With a mean-field microkinetic model on optB88-vdW//rev-vdW-DF2 (worse than guessing on published processes), we obtain for the MoSi2 film grown by thermal ALD from sequential MoF6 and Si2H6 exposures, in that order, on Si-terminated tetragonal-phase MoSi2(112) (doses: 10 Pa for 2 s then 100 Pa for 10 s, with 5 s purges) (remark: this model missed its lab check; some by-products' volatility is assumed; saturation is unsure, as dense layers rebuild the surface; no growth of MoSi2; that may be false, as this functional puts deposition too far uphill; not yet steady) a net Mo growth per cycle at 100 °C of 0.00 atoms/nm² and a net Si growth per cycle at 100 °C of 0.00 atoms/nm².
With a mean-field microkinetic model on optB88-vdW//rev-vdW-DF2 (worse than guessing on published processes), we obtain for thermal ALD of Mo on Mo(110) using Mo(C6H6)(CO)3 and CH3CH(CH3)OH (doses: 10 Pa for 2 s then 100 Pa for 10 s, with 5 s purges) (remark: this model missed its lab check; the model has no sink for the precursor's carbon, so any that stays limits growth; no growth of Mo, with solid C favoured; that may be false, as this functional puts deposition too far uphill; the lack of growth may be false, as a ligand can't leave in the model) a net Mo growth per cycle at 100 °C of 0.00 atoms/nm².
With a mean-field microkinetic model on r²SCAN+rVV10//rev-vdW-DF2 (worse than guessing on published processes), we obtain for thermal ALD of Mo3Si on Si-terminated Mo3Si(110) from MoF5, then SiH3N(CH3)2 (doses: 10 Pa for 2 s then 100 Pa for 10 s, with 5 s purges) (remark: this model missed its lab check; growth from the precursor alone may be false; some by-products' volatility is assumed; saturation is unsure, as dense layers rebuild the surface; self-limited growth, off the film's composition, with solid C favoured; the outcome rests on a by-product's vapour pressure, which is very unsure) a net Mo growth per cycle at 200 °C of 4.8 atoms/nm² and a net Si growth per cycle at 200 °C of 9.6 atoms/nm².